Computed values

crystal & system & theory & remark & result \\
\hline
a Ge dangling bond (backed by three Ge) near the interface of SiO2 on Ge(001) & 1.1 Å into the Ge from interface 2, total charge 0, reaction: Ge• + HF → Ge-F + H & LC-ωPBE & one path at one site in one model; not checked against measurements & EIS relative to neutral DB + HF(g) -0.24 eV; final-state energy relative to the isolated neutral dangling bond and gas-phase HF 1.30 eV; ΔE of reaction, isolated reactants to isolated products 1.29 eV \\
Ge dangling-bond defect (three Si nearest neighbors) near the interface of SiO₂ with (001)-oriented relaxed Si₀.₇₅Ge₀.₂₅ & 0.5 Å into the Si0.75Ge0.25 from interface 2, total charge 0, reaction: Ge• + HF → Ge-F + H & LC-ωPBE & one path at one site in one model; the released atom ends up bonded, not free; not checked against measurements & EIS relative to neutral DB + HF(g) 0.01 eV; relative energy of the transition state (zero: separated neutral dangling bond and HF gas molecule) 1.47 eV \\